IrCu2 [C2/m] by r²SCAN -> volume 12.5 Å3/atom
Ba1 Br1 Cl1 H1 [Pm], -1% biaxial strain in the (001) plane by r2SCAN+D4 (remark: without LO-TO splitting) -> highest Γ-point phonon frequency 4346 cm⁻¹
Al1 Br1 Hg1 Se1 [Cm] by PBEsol -> harmonic average of the effective mass of holes over crystal directions 1.031 mₑ
Ag2 Cu1 Ru1 [I4̄m2] by LDA -> magnetic moment 0.27 μ_B/atom
ordered Mg₀.₄Cd₀.₂Hg₀.₂Zn₀.₂S [Cm] by r²SCAN -> crystallographic density Dx 4.218 g cm⁻³, mean distance to the closest neighbouring atom 2.425 angstrom, a-axis length 13.34 angstrom, lattice parameter b 4.024 angstrom, c lattice constant 9.884 angstrom, lattice angle β of the conventional cell 119.3 deg
Cu1 Ge4 Ni1 [R3̄m] by r²SCAN (remark: without LO-TO splitting) -> highest Γ-point phonon frequency 207 cm⁻¹
Te1 Zn1 [P6₄22], -1.6% uniaxial strain along [1-100] by HSE06 -> calculated band gap 1.44 eV [observed: unstrained Te1 Zn1 (F-43m): band gap = 2.26 eV (298 K)]
Lu2 O2 Se1 [P3̄m1], on the lattice of Y2O2Se by sX-LDA -> calculated direct gap Eg,dir 2.446 eV
ordered In₀.₅Ga₀.₅P₀.₂₅Sb₀.₇₅ [Cm], at 6 GPa by LDA -> volume 26.0 Å3/atom
Mg1 O6 Pb1 Ti2 [Pmm2] by PBEsol (remark: doubtful) -> harmonic average of the effective mass of holes over crystal directions 1.705 mₑ
As1 C1 P1 V2 [P2/m] by rVV10 -> near-Fermi-level density of states (DOS, window half-width ≈ 0.4 eV) 0.515 states/eV per atom, maximum zone-centre vibrational frequency of the computational cell 631.8 cm⁻¹
ordered Na₀.₅Li₀.₅SnBr₃ [R3] by PBEsol -> bulk modulus K 18 GPa